Calculated properties

Ge2Sb4STe7 [No. 6] was studied in rVV10, where its computed E_g (direct) equals 0.276 eV.
Within r2SCAN, Mg2KCsSb2 [No. 99] is found to have an effective mass of electrons of 0.30 m_e.
Within r2SCAN+D3(BJ), an atomically thin sheet of SnInTe [No. 166] (1-layer slab) is found to have an energy of cleavage of 0.24 J m-2.
A neutral Zn-on-Te antisite (site 5 of 6) in Cd4HgZnTe6 [Cm] (36-atom cell, from the pure elements) was studied in HSE06, where its formation enthalpy equals 2.93 eV.
Within HISS, ZnCaSrN2 [No. 107] (remark: doubtful) is found to have a hole effective mass (harmonic mean over directions) of 0.805 m_e.
AuNa5Br4 [No. 12] was studied in SOGGA, where its atomic volume equals 25.8 Å³ per atom.
The (110) surface of AlRu3Ta4 [No. 123] (4.2 Å thin film) was studied in r2SCAN+D3(BJ)-ATM, where its surface formation energy equals 2.51 J m-2.
Ni2HfB2 [No. 139] was studied in v2-sregTM, where its density of states N(E) averaged over approximately E_F ± 0.4 eV equals 0.537 states/eV per atom.
Within PBEsol, the (311) surface of molybdenum(IV) oxide (MoO2) [No. 225] (8.9 Å thin film) is found to have a largest local spin magnetic moment μ_spin of 1.317 μ_B.
Al substituting for Co in orthorhombic CoSe2 [Pnnm] (1 in 8) was studied in LDA (remark: doubtful: it includes the strain energy of another functional's geometry), where its energy of substitution equals -0.51 eV.
A neutral As vacancy (site 6 of 6) in In2Ga5As6Sb [Imm2] (28-atom cell) was studied in r2SCAN+rVV10 (remark: doubtful), where its net spin magnetization integrated over the cell equals 0.406 μ_B and its largest local spin magnetic moment μ_spin equals 0.044 μ_B.
Within r2SCAN, Ni6CoZr [No. 123] is found to have an atomic volume of 11.8 Å³ per atom.